At the r²SCAN-D4/SMD//B3LYP-D4 level, the aqueous scission of the scandium–nitrogen bond in Sc(OH)2(H2O)-NHSc(OH)2(H2O) (a molecular model for ScN) by HF in the presence of H3O⁺ (3 extra explicit H2O, [preassociated etchant] = 1 M, via initial coordination of the entering group to the metal) (remark: this method missed its lab check; includes the metal's uptake of water; the metal may hold too few waters; forms with a further bridge, which can be much lower, were left out) shows a complexation free energy at 25 °C (reactant complex minus separated reactants) of -145.0 kJ/mol, a Gibbs free energy change at 25 °C from the separated reactants to transition state 1 (Sc-F bond-forming step) of -107.6 kJ/mol, a Gibbs free energy change from the separated reactants to the bond-intact intermediate bearing a new non-water ligand on the metal center at 25 °C of -172.6 kJ/mol and a Gibbs energy ΔG of the post-reactive complex relative to the reactants at infinite separation (25 °C) of -204.2 kJ/mol.